Formula	Symmetry	System	Theory	Result
In<sub>3</sub>Ga<sub>3</sub>Te<sub>5</sub>Se	Pm, #6	-	DFT (LDA)	D(E) averaged from about 0.4 eV below to about 0.4 eV above E<sub>F</sub> 0.426 states/eV per atom
LaAlSi	I41md	neutral La-on-Al antisite, 30-atom cell, from the pure elements	PET-OMAD-S (machine-learned potential)	defect formation enthalpy ΔH<sub>f</sub> 1.01 eV
Ga2OSTe	Imm2	As substituting for Te (site 2 of 2), 1 in 6	DFT-PBE	net magnetic moment of the simulation cell (spin only) 1 Bohr magnetons; maximum local spin moment 0.286 Bohr magnetons
BiSbTe3	R3m	sheet, 2 layers	PBE+D3(BJ)	mean distance to the closest neighbouring atom 3.051 angstrom; z<sub>max</sub> − z<sub>min</sub> of the atomic positions 17.55 angstrom; mean interlayer d-spacing 10.09 angstrom